First-principles data

Formula; Symmetry; Functional; ΔHf [eV/atom]
YScW10; C2/m; r2SCAN+SOC; 0.25